Simulation summary

formula, symmetry, system, theory, density of states within about 0.4 eV of the Fermi level [states/eV per atom]
HfZr2TiN4, P4/mmm, "neutral Hf vacancy, 32-atom cell", DFT (r2SCAN), 0.357